First-principles data

otherwise H-saturated Ge(001)(2×1), reaction GeH2* → Ge* + H2(g) (elimination from an adsorbed fragment; the group's H leaves with one of its own H atoms) bridging the two atoms of one dimer (Ge and Ge), 2.56 nm² surface cell | transition-state theory on HSE06-D3(BJ)//r²SCAN+rVV10 with a ωB97M-V cluster correction (remark: not checked against measurements; the surface rearranged as it relaxed) | log k (base 10, s⁻¹), 300 °C: 2.9 | log k (base 10, s⁻¹), 400 °C: 4.5 | log k (base 10, s⁻¹), 500 °C: 5.6
hydroxylated α-cristobalite SiO2(101) (single silanols, 4.9 OH/nm²), reaction O-Ta(OEt)4* + H2O → O-Ta(OH)(OEt)3* + EtOH (co-reactant's ligand exchange; following O-H* + Ta(OEt)5 → O-Ta(OEt)4* + EtOH; the grafted Ta is bonded to one O and one OH of the surface), 1.63 nm² supercell | transition-state theory on rev-vdW-DF2//r²SCAN+rVV10 (remark: r2SCAN+rVV10 missed its lab check on barriers; the products lie above the transition state) | common logarithm of the rate coefficient in s⁻¹ for reaction from the adsorbed state at T = 100 °C: 9.5 | common logarithm of the rate coefficient in s⁻¹ for reaction from the adsorbed state at T = 200 °C: 10.1 | common logarithm of the rate coefficient in s⁻¹ for reaction from the adsorbed state at T = 300 °C: 10.5 | common logarithm of the rate coefficient in s⁻¹ for reaction from the adsorbed state at T = 400 °C: 10.7
hydroxylated rutile SnO2(110) (4.7 terminal OH nm⁻², 4.7 bridging OH nm⁻²), reaction O-InMe(dmp)* + H2O → O-In(OH)(dmp)* + CH4 (co-reactant's ligand exchange; following O-H* + InMe2(dmp) → O-InMe(dmp)* + CH4; the grafted In is bonded to two OH of the surface; dmp = 3-dimethylaminopropyl), 1.29 nm² surface cell | transition-state theory on rev-vdW-DF2//r²SCAN+rVV10 (remark: r2SCAN+rVV10 missed its lab check on barriers; a higher saddle may lie on the way; a lower path may exist; sensitive to the slab's thickness) | log10 of the rate coefficient in s⁻¹ for crossing the barrier out of the adsorbed state at 300 °C: 0.2 | log10 of the rate coefficient in s⁻¹ for crossing the barrier out of the adsorbed state at 400 °C: 2.1
β-Si3N4(0001) surface with 6.0 NH2 and 6.0 NH groups per nm², etch step (*N)2SiF2 + HF(g) + H2O(g) → (*N)SiF3 + *NH + H2O(g) (HF breaking the Si-N back bond, with H2O as the proton's relay; once the site has reacted with 1 HF; the site also has a dative bond to *NH2), 1.50 nm² surface cell | transition-state theory on RPBE//r²SCAN+rVV10 (remark: r2SCAN+rVV10 missed its lab check on barriers; a higher saddle may lie on the way; a lower path may exist) | log10 of the unimolecular rate constant in s⁻¹ at 25 °C, adsorbed state to transition state: -14.6 | log10 of the unimolecular rate constant in s⁻¹ at 250 °C, adsorbed state to transition state: -2.8 | log10 of the unimolecular rate constant in s⁻¹ at 600 °C, adsorbed state to transition state: 3.5
chlorine-passivated Si0.5Ge0.5(100)-2×1 surface with a single Cl bonded to every dimer atom, etch step (*Si)GeCl3 + *Si-Cl → *Si-*Si + GeCl4(g), where the two that stay were already bonded before the step (GeCl4 leaving, with a neighbour's Cl; once the site has reacted with 2 HCl), reaction site: Ge, initial bonds to Cl: 2.15, 2.15 and 2.15 Å, to Si: 2.43 Å, bond broken: 2.43 Å, cell area: 1.22 nm² | transition-state theory on HSE06-D3(BJ)//r²SCAN+rVV10 (remark: r2SCAN+rVV10 missed its lab check on barriers; includes the strain of a crowded layer; one random arrangement of the alloy) | log10 of the first-order rate constant (s⁻¹) for crossing the reaction barrier at 25 °C: -18.2 | log10 of the first-order rate constant (s⁻¹) for crossing the reaction barrier at 250 °C: -4.3 | log10 of the first-order rate constant (s⁻¹) for crossing the reaction barrier at 600 °C: 3.0